Computed values

When a Fe interstitial defect (Fe_i) in alpha-aluminium oxide (charge 0, spin 1, about S6 symmetry, nucleus: O with 4 Al at 1.85 to 2.05 Å and 1 Fe at 2.13 Å, 2.13 Å from the atom with the most spin, mean of 6 alike) is calculated with PBEsol on HSE06 geometries, the ¹⁷O isotropic hyperfine coupling constant is -20.9 MHz, the ¹⁷O axial hyperfine parameter b with A∥ = a + 2b is -3.38 MHz and the integrated spin magnetization in the atom's Voronoi volume is 0.027 electrons. We ran PBEsol on HSE06 geometries on Al on Zn's site next to interstitial O in InGaZnO4 (P2/m) (Ga and Zn ordered in rows, charge 0, spin 1/2, about C1 symmetry, nucleus: O with 1 Al at 1.82 Å, 1 Ga at 1.82 Å, 1 O at 2.05 Å and 1 Zn at 2.24 Å, part of the defect, 2.05 Å from the atom with the most spin) (remark: this charge is never the stable one) and found that its ¹⁷O isotropic hyperfine coupling constant is -61.8 MHz, its ¹⁷O axial hyperfine parameter b with A∥ = a + 2b is -65.5 MHz and its integrated spin magnetization in the atom's Voronoi volume is 0.410 electrons. When a Se dopant on an O site (Se_O) in alpha-quartz silicon dioxide (charge +1, spin 1/2, about C1 symmetry, nucleus: O with 2 Si at 1.62 to 1.63 Å, 3.25 Å from the atom with the most spin) is calculated with hybrid DFT (HSE06), the ¹⁷O isotropic hyperfine coupling constant is -9.87 MHz, the ¹⁷O axial hyperfine parameter b with A∥ = a + 2b is -2.74 MHz, the ¹⁷O quadrupolar coupling constant CQ is -5.27 MHz, the EFG asymmetry parameter η is 0.39, the integrated spin magnetization in the atom's Voronoi volume is 0.023 electrons and the spin-up minus spin-down s occupation in the atom's PAW sphere is 0.001 electrons. When an Al dopant on a Hf site (Al_Hf) in baddeleyite-type hafnium dioxide (charge +1, spin 1, about C1 symmetry, nucleus: O with 1 Al at 1.99 Å and 3 Hf at 2.20 to 2.55 Å, 3.07 Å from the atom with the most spin) is calculated with DD-PBE0 on HSE06 geometries (remark: a lower, rearranged state exists), the ¹⁷O isotropic hyperfine coupling constant is -7.49 MHz, the ¹⁷O axial hyperfine parameter b with A∥ = a + 2b is -7.28 MHz, the ¹⁷O quadrupolar coupling constant CQ is -1.99 MHz and the integrated spin magnetization in the atom's Voronoi volume is 0.087 electrons.